According to r²SCAN, Pb2RuF8 (C2/m) has a mean Ru spin magnetic moment including the spin polarization it induces of 2 μ_B.